crystal  symmetry  theory  minimum Rh–Rh interatomic distance [angstrom]  minimum tungsten–rhodium bond distance d$_{min}$ [angstrom]  minimum Pd–Pd interatomic distance [angstrom]
WRhPd  Cmcm  r2SCAN meta-GGA  2.70  2.70  2.72